Simulation summary

compound, space group, functional, result
ZrBa6O8, Fm-3m, r2SCAN, calculated Eg^dir 3.02 eV
CdHgTe2, P-4m2, r²SCAN+rVV10, calculated Eg^dir 0.30 eV; calculated electronic band gap Eg with SOC included 0.06 eV